HSE06 predicts that MgSc2Te4 (Fd-3m) has a computed least direct gap of 1.13 eV, a computed band gap with spin-orbit coupling of 0.81 eV and a computed least direct gap with spin-orbit coupling of 0.81 eV.

r2SCAN gives P2Te2O9 (Cc) a shear modulus of 41.6 GPa, a Young's modulus of 101 GPa, a Poisson ratio of 0.22, a density of 4.46 g/cm³, a hydrostatic bulk modulus of 56.4 GPa and a universal anisotropy index of 0.51.

r²SCAN shifted to the HSE06 gap gives K3Pa2NpN6 (C2/m) a refractive index at long wavelengths of 2.31, an electronic permittivity of 5.34, a refractive index at 589 nm of 2.41, a birefringence at long wavelengths of 0.429, a birefringence at 589 nm of 0.496 and a Abbe number of 17.

HSE06 predicts that monoclinic LiBa2OsN4 (P21/m) has a sizes of the largest moments within atomic spheres (Os) of 0.27 μB.